DFT results

Sr4Ag5Zn2 (space group P2/m) by r²SCAN -> density of electronic states at ε_F 0.47 per eV per atom
In2Sn (space group Fm-3m, cubic) by r²SCAN -> density of electronic states at ε_F 0.22 per eV per atom
PdCu14Ge (space group Amm2) by r²SCAN -> density of electronic states at ε_F 0.32 per eV per atom
Y2MgIr4Sn3 (space group P-4m2) by r²SCAN -> density of electronic states at ε_F 0.50 per eV per atom
Sc2Ir2Ga3Ge (space group Cm) by r²SCAN -> density of electronic states at ε_F 0.48 per eV per atom
SiAs2Te4 (space group R-3m, rhombohedral) by r2SCAN+rVV10 -> density of electronic states at ε_F 0.033 per eV per atom
Y6Al2CN (space group Fm-3m, cubic) by r²SCAN -> density of electronic states at ε_F 0.28 per eV per atom
VFe4Ni3 (space group Immm, orthorhombic) by r²SCAN -> density of electronic states at ε_F 0.48 per eV per atom